Calculations on MgMoN2 (space group P63/mmc) (-4.5% biaxial strain in the (10-10) plane) with HSE06 yield a theoretical E_g of 1.18 eV.
Calculations on HfTaZn (space group Fmmm) with PBEsol yield an intrinsic resistivity at 300 K of 47.0 μΩ-cm.